First-principles data

Ru at the Σ7 (321)[-111] symmetric tilt grain boundary in fcc Ir, substituting for Ir 2.5 Å from the boundary plane, one solute atom per 0.83 nm² by r2SCAN (remark: this method missed its lab check) => segregation energy relative to a substitutional site in bulk Ir (negative = favorable segregation) 0.11 eV